DFT results

| Compound | Space group | Case | Functional | Remark | Mean transverse strain [%] |
|---|---|---|---|---|---|
| AlIn2GaAs4 | P-42m | +0.8% uniaxial strain along [001] | r²SCAN | - | -0.264 |
| t-ZrO₂ | - | +1% uniaxial strain along [001] | GGA-PBE | - | -0.092 |
| CdMnSe₂ | R3̄m, No. 166 | -0.75% uniaxial strain along [0001] | GGA-PBE | - | 0.245 |
| MgZnO₂ | P3̄m1, No. 164 | -2.4% uniaxial strain along [11-20] | r²SCAN | - | 0.622 |
| Hf3Mo2CrN6 | P3m1 | +1% uniaxial strain along [11-20] | GGA-PBEsol | not the ground state | -0.204 |
| WMoS₂Te₂ | P3m1, No. 156 | +0.8% uniaxial strain along [1-100] | rev-vdW-DF2 | - | -0.144 |
| MnCoGa₂ | I4/mmm, No. 139 | -2.25% uniaxial strain along [001] | GGA-PBEsol | - | 0.902 |
| rutile HfO₂ | - | +3% uniaxial strain along [110] | GGA-PBEsol | - | -0.368 |
| Al₂AsSb | P3m1, No. 156 | +1% uniaxial strain along [0001] | GGA-PBE | - | -0.188 |
| rutile SnO2 | P42/mnm | -1% uniaxial strain along [001] | GGA-PBEsol | - | 0.368 |
| ReWMo2O12 | I4mm | +2.4% uniaxial strain along [001] | GGA-PBEsol | - | -0.464 |
| Mo₂SSe₂Te | P3m1, No. 156 | -0.75% uniaxial strain along [0001] | PBE+D3(BJ) | - | 0.050 |
| HfZr₂N₃ | P3̄m1, No. 164 | -0.5% uniaxial strain along [11-20] | r²SCAN | - | 0.104 |
| MnZnTe₂ | R3̄m, No. 166 | +0.8% uniaxial strain along [0001] | GGA-PBEsol | - | -0.329 |
| GaAlNP | P3m1, No. 156 | +2.4% uniaxial strain along [11-20] | GGA-PBEsol | - | -0.668 |
| HfSiC₂ | P3m1, No. 156 | -1% uniaxial strain along [0001] | GGA-PBEsol | - | 0.341 |
| Zn3InGaO6 | R3m | +2% uniaxial strain along [0001] | GGA-PBE | - | -0.581 |
| SnGe₃ | R3m, No. 160 | -1.5% uniaxial strain along [11-20] | r²SCAN | - | 0.326 |
| BAlSb2 | P-4m2 | -1.2% uniaxial strain along [110] | GGA-PBE | - | 0.368 |
| CoNi₃Si₄ | R3, No. 146 | +1% uniaxial strain along [0001] | GGA-PBEsol | - | -0.318 |
| 211 MAX phase V₂AlC | - | +2% uniaxial strain along [0001] | r²SCAN | - | -0.454 |
| Fe₂SbTe | P6̄m2, No. 187 | +0.8% uniaxial strain along [0001] | GGA-PBEsol | - | -0.256 |
| Ga₃PSb₂ | P3m1, No. 156 | +3% uniaxial strain along [11-20] | GGA-PBEsol | - | -0.736 |
| BaCaTi₂O₆ | Imm2, No. 44 | -1% uniaxial strain along [100] | GGA-PBE | - | 0.121 |